First-principles data

We ran PBEsol ΔSCF on r²SCAN+rVV10 geometries on a C atom (in C12H33HfN4; bonded to 2 H, N and C; C-N 1.45 Å, C-C 1.52 Å; one of 3 alike) of reacted Hf(NEtMe)4 (turned into C12H33HfN4 (with H from the slab, on O)) on a-HfO₂ (6.7 OH/nm²) (adsorption density 0.42 nm⁻²) (remark: not checked against measurements; one small patch, and a learned potential made the glass; other products may be lower) and found that its core-level C 1s binding-energy shift (relative to C bonded to 2 H, N and C in gaseous Hf(NEtMe)4) is -0.90 eV.